First-principles data

Calculations on SnSiO4 (Cmmm) (-1% [001] uniaxial strain) with DFT (r2SCAN) yield a strain energy per atom of 1.349 meV per atom and a uniaxial tensile stress (negative in compression) of -4.120 GPa. With DFT (r2SCAN), we obtain for Sb2O5 (Fdd2) (+2% biaxial (001) strain at constant perpendicular cell length) a strain energy per atom of 6.801 meV per atom and a mean in-plane stress σ_∥ (positive = tensile) of 3.755 GPa.